We ran r²SCAN on a neutral P vacancy in Y8GeP3S4 (space group R-3m) (32-atom cell, from the pure elements) and found that its formation enthalpy is 4.39 eV.